Computed values

| compound | space group | case | method | result |
|---|---|---|---|---|
| hafnium disulfide (HfS<sub>2</sub>) | R-3m | - | DFT (LDA) | calculated lowest direct bandgap 1.779 eV |
| ZnMg<sub>2</sub>Te<sub>3</sub> | Cc | - | ωB97X | calculated lowest direct bandgap 7.000 eV |
| NbCsOBrCl<sub>3</sub> | P1 | constrained to the CsVOBrCl<sub>3</sub> lattice | DFT-HSE06 | calculated lowest direct bandgap 3.416 eV |
| Mg3ZnO4 | C2/m | +0.8% biaxial strain in the (010) plane | DFT-HSE06 | calculated lowest direct bandgap 5.479 eV |
| ordered AuBr<sub>0.5</sub>I<sub>0.5</sub> | P-42<sub>1</sub>m | +0.5% [110] uniaxial strain | evGW0@r2SCAN | calculated lowest direct bandgap 2.741 eV |
| InSbS<sub>3</sub> | Cmc2<sub>1</sub> | -1.2% [010] uniaxial strain | HSE06+D3(BJ) | calculated lowest direct bandgap 1.735 eV; strain energy per atom 0.526 meV per atom; longitudinal stress in uniaxial tension (+) or compression (−) -0.661 GPa |
| SnSi7 | P-4m2 | +2.4% biaxial strain in the (001) plane, other dimensions held | vdW-DF-C09 | calculated lowest direct bandgap 0.331 eV |
| In5P4As | Imm2 | - | r2SCAN+D3(BJ) | calculated lowest direct bandgap 0.868 eV |